Simulation summary

fcc Cu(110)/trigonal Si<sub>3</sub>N<sub>4</sub>(10-10) contact by r²SCAN+rVV10 with HSE06 band edges (remark: this method failed a lab check: a barrier's change between two metals on one substrate) → E<sub>c</sub> − E<sub>F</sub> at the interface 3.87 eV, E<sub>F</sub> − E<sub>v</sub> at the interface 2.28 eV
fluorite-type PtIn<sub>2</sub>(110)/tetragonal Ba<sub>2</sub>ZnN<sub>2</sub>(110) contact by r²SCAN+rVV10 with HSE06 band edges (remark: this method failed a lab check: a barrier's change between two metals on one substrate) → E<sub>c</sub> − E<sub>F</sub> at the interface 0.0752 eV, E<sub>F</sub> − E<sub>v</sub> at the interface 1.11 eV
orthorhombic Ni<sub>2</sub>Si(001)/monoclinic SrBi<sub>2</sub>O<sub>4</sub>(100) contact by r²SCAN+rVV10 with HSE06 band edges (remark: this method failed a lab check: a barrier's change between two metals on one substrate) → E<sub>c</sub> − E<sub>F</sub> at the interface 0.505 eV, E<sub>F</sub> − E<sub>v</sub> at the interface 3.03 eV
P6/mmm AlB2(0001) on 4H SiC(10-10) by r²SCAN+rVV10 with HSE06 band edges (remark: this method failed a lab check: a barrier's change between two metals on one substrate) → E<sub>c</sub> − E<sub>F</sub> at the interface 1.84 eV, E<sub>F</sub> − E<sub>v</sub> at the interface 1.30 eV